compound & system & functional & remark & result \\
\hline
an extra O atom in amorphous Ti42C17N41 & in one cell, at the most stable site, with nearby atoms Ti 1.75, Ti 1.94, N 2.55 Å away & r2SCAN meta-GGA & a learned potential made the glass & vibrational frequency ν_min of O (lowest of 3 modes, fixed host) 165 cm-1; vibrational wavenumber of O in the frozen host (intermediate of three modes) 480 cm-1; ω_max of the three O vibrational modes in the frozen-host approximation 678 cm-1 \\
substrate-free ZrO2 film with a thickness of 8 cation layers, cut parallel to the (110) plane of the polar Pca21 crystal & c as polar axis, both surfaces N-substituted, each with 1 × 2 N replacing 1 × 3 O per 37 Å² & HSE06 on r2SCAN+rVV10 geometries & not checked against measurements; the k-mesh can miss a band edge & E_vac − E_CBM averaged over both faces 1.11 eV \\
amorphous Ga-Zn-O with Ga:Zn = 1:5 & O atom (bonded to 4 Zn; 3.00 Å from the defect) at an O vacancy holding two H (charge 0; as two H on metals; the missing O was bonded to 4 Zn; nearest metals Zn at 1.6 Å, Zn at 2.1 Å, Zn at 2.1 Å, Zn at 2.7 Å and Zn at 3.5 Å) & HSE06 on r2SCAN geometries & such values missed their lab check; a learned potential made the glass; includes a lasting rearrangement of the glass & ¹⁷O quadrupolar coupling constant C_Q -2.46 MHz \\
borophosphosilicate glass with three B and two P to 14 Si (modelled as Si28B6P4O75) & reaction Si-O + HBr → Si-Br + H-O of one molecule with one Si-O bond, mean over 3 typical bonds & PBE0-D3(BJ) on r2SCAN+rVV10 geometries & the same calculation in r2SCAN+rVV10 missed its lab check on reaction energies; the glass is a bond-switching model; at some sites the attacked bond doesn't fully break & energy of the product minus that of the free molecule plus the empty glass 1.10 eV \\
Al segregated to the Σ3 (112)[1-10] coherent twin STGB in body-centred cubic W & solute in place of W, solute density per area 8.13 nm⁻² & r2SCAN + Landauer transport & this method missed its lab check on pure metals' clean boundaries; may not be converged & increase in resistance-area product over the clean boundary 0.799 fΩ m²; ASR (area-specific resistance) 1.79 fΩ m²; average reflection probability R 60.1 %; Landauer conductance per unit area 0.3347 ×10¹⁵ S/m² \\
C(100)-(2×1):H diamond with one H per dimer C & etch step (*C)2(*CH)CH + H2O(g) → (*C)2(*CH)C(OH) + H2(g) (H2O replacing H), in-plane cell area of 1.01 nm² & r2SCAN+rVV10 & its k-points omit Γ, so the gap may be too wide & lowest unoccupied energy level of the slab relative to vacuum after the reaction step and removal of any gaseous product -0.37 eV \\
bixbyite indium(III) oxide & F_O-V_In pair, In site, CN = 6 (O), d_avg = 2.19 Å, M = 1 μB (q = -1), 0 μB (q = -2) & r2SCAN meta-GGA & one charge is never the lowest (negative U); such barriers missed their lab check, and real ones can be far lower & electron capture barrier Eb (classical, CCD, initial charge state q = -1) 0.01 eV; nonradiative electron capture barrier in the Marcus approximation, charge state -1 before capture 0.00 eV \\
O vacancy in the vicinity of the a-SiO2/a-Al2O3 interface & in the amorphous SiO2, 0.5 Å away from interface 1 & HSE06 hybrid DFT & one site in one model; the defect moves or rebonds away from this site; this method missed its lab check & 0/-2 trap level above the valence band edge of amorphous Al2O3 5.30 eV \\